crystal; case; functional; force on the GeCl2 group directed back towards the surface at 24.79 fs [eV/Å]; force on the GeCl2 group directed back towards the surface at 56.02 fs [eV/Å]; force on the GeCl2 group directed back towards the surface at 96.21 fs [eV/Å]; force on the GeCl2 group directed back towards the surface at 149.79 fs [eV/Å]; force on the GeCl2 group directed back towards the surface at 216.77 fs [eV/Å]; force on the GeCl2 group directed back towards the surface at 297.15 fs [eV/Å]
bare p(2×2) buckled-dimer (100) surface of germanium modified by adding 12.5 chlorine atoms per square nanometer; recoil ejection of GeCl2 from the surface, T = 0 K, supercell area 1.28 nm², one trajectory following a 3.313 eV outward normal recoil of the whole GeCl2 species, with its Ge atom 1.46 Å deeper than the topmost atom and 2 Ge–Ge bonds to the surface; r²SCAN molecular dynamics; 1.87; 1.93; 1.32; 0.31; 0.24; 0.13